DFT results

According to AM05, VRuCoPt (Pmmm) (remark: doubtful: it includes the strain energy of another functional's geometry) has a ΔE_mix vs. P4/mmm VRuPt2 and P4/mmm VRuCo2 of -34.85 meV/atom.